{"compound": "NaCl-type LaBi(100)/cubic RuGe(100) interface", "method": "r2SCAN+rVV10", "shortest distance across [Å]": 2.74, "interface dipole [eV]": -0.811}
{"compound": "Pm-3m HoHg(110) on P3m1 CuScS2(11-20)", "method": "r2SCAN+rVV10", "shortest distance across [Å]": 2.64, "interface dipole [eV]": -0.179}